Simulation summary

With DFT (PBEsol), we obtain for a thin film exposing the (001) face of CdHgTe$_2$ (about 12 Å thick, orientation given in the ordered crystal's axes, with selenium in place of the outermost tellurium) an IP of 4.95 eV.
Calculations on a sheet of Hf2NbTe6 in C2/m (1 layer) with r2SCAN+D3(BJ) yield a DOS within ~0.2 eV of E$_F$ of 0.465 states/eV per atom.
Calculations on germanium incorporated on the gallium sublattice (GeGa) (12-fold site) in SrCoGa$_5$ in #123 (1 out of 20) with DFT (PBEsol) yield a DOS within ~0.4 eV of E$_F$ of 0.389 states/eV per atom.
Calculations on neutral hydrogen at an interstitial site (H$_\text{i}$) in Nb$_2$Cr in #139 (27-site supercell) with DFT (r2SCAN) yield a maximum atomic displacement in the host lattice of 0.102 Å.
Calculations on nickel incorporated on the cobalt sublattice (NiCo) (3-fold site) in Rb$_5$Co$_2$O$_4$ in #2 (1 out of 8) with hybrid DFT (HSE06) yield a calculated HOMO-LUMO gap of 2.032 eV, a net spin magnetic moment per cell of 19 μ_B and a maximum site-projected spin moment of 2.558 μ_B.
Calculations on a neutral vacant selenium site (VSe) in Be$_2$SeTe in #115 (32-site supercell) with DFT (PBEsol) yield a calculated largest spacing between adjacent energy levels near the Fermi level of 1.649 eV and a calculated HOMO-LUMO gap of 1.649 eV.
Calculations on a (11$\bar{2}$0)-oriented surface of ScZrP$_2$ in #166 (9.2 Å slab) with r2SCAN+SOC yield a vacuum work function of 3.82 eV.
Calculations on a neutral vacant ruthenium site (VRu) in Sr$_3$Ru$_4$Sn$_4$ in #121 (pure-element reservoirs, 33-atom supercell) with r2SCAN+SOC (remark: doubtful: it includes the strain energy of another functional's geometry) yield a defect formation energy of 0.80 eV.
Calculations on the (10-10) surface of Y6GaSn2 in P-62m (14.2 Å film) with BEEF-vdW (remark: doubtful: it includes the strain energy of another functional's geometry) yield a surface energy of 1.06 J/m^2.
With hybrid DFT (HSE06), we obtain for CdZn$_2$S$_2$Se in #160 a calculated largest spacing between adjacent energy levels near the Fermi level of 1.757 eV and a calculated HOMO-LUMO gap of 1.757 eV.
Calculations on LaInZnTe3 in P2_1/m, monoclinic with vdW-DF2 yield a harmonic mean of the directional hole effective masses of 0.528 m_e.
Calculations on PtHg$_4$Cu$_3$ in #47 with r2SCAN+SOC (remark: doubtful: it includes the strain energy of another functional's geometry) yield an enthalpy of formation of 0.10 eV per atom.
With DFT (r2SCAN), we obtain for Ni substituting for Au in Au2Cu in I4/mmm (1 in 18) a ⟨d$_{NN}$⟩ (dopant site, 12-fold coordination) of 2.760 Å and a volume change per atom of -1.581 %.
Calculations on SnGe$_5$ in #1 with DFT (r2SCAN) yield a unit cell dimension a of 4.118 Å, a unit-cell edge length b of 8.252 Å and a c lattice constant of 9.210 Å.
Calculations on a (11$\bar{2}$0)-oriented surface of Ag$_6$Al in #148 (7.6 Å slab) with MS0 (remark: doubtful: it includes the strain energy of another functional's geometry) yield a surface energy of 1.08 J/m^2.
Calculations on Ni$_7$PdSe$_8$ in #164 with SevenNet-l3i5 (machine-learned potential) yield a bulk modulus of 134 GPa.
With DFT (PBEsol), we obtain for a two-dimensional crystal of AlSe a calculated band gap of 1.96 eV.
With hybrid DFT (HSE06), we obtain for the (001) surface of CoAsTe in P213 (5.9 Å film) a calculated lowest direct band-gap energy E$_{dir}$ of 1.190 eV.
Calculations on Hf$_3$ZrTi$_4$Ge$_4$ in #38 with DFT (r2SCAN) yield a calculated band gap of 0.00 eV.
With optB88-vdW, we obtain for a (110)-oriented surface of TiRuRhAl in #216 (10.6 Å slab) a vacuum work function of 4.72 eV.
With PET-OMat-S (machine-learned potential), we obtain for Rb5ClI4 in Immm a G$_{Hill}$ of 5.21 GPa, a Young's modulus (Voigt–Reuss–Hill average) of 13.25 GPa, a Poisson's ratio from the Hill-averaged bulk and shear moduli of 0.272, a longitudinal sound speed in the polycrystalline material of 2.261 km s⁻¹, a transverse wave speed c$_T$ in a polycrystalline solid of 1.265 km s⁻¹ and a θ$_D$ from the mean sound velocity of 114.1 K.
With hybrid DFT (HSE06), we obtain for sulfur incorporated on the oxygen sublattice (SO) in Rb$_2$PdN$_2$O$_4$Cl$_2$ in #64 (1 out of 16) a calculated largest spacing between adjacent energy levels near the Fermi level of 3.124 eV and a calculated HOMO-LUMO gap of 3.124 eV.
Calculations on Zn substituting for Au in AuCu4Sn3 in Pmm2 (1 in 4) with SOGGA yield a DOS within ~0.4 eV of E$_F$ of 0.390 states/eV per atom.
With Hartree-Fock, we obtain for arsenic incorporated on the oxygen sublattice (AsO) (site 1 of 2) in Al$_2$O$_3$ in #60 (1 out of 24) a net spin magnetic moment per cell of 1 μ_B and a maximum site-projected spin moment of 0.410 μ_B.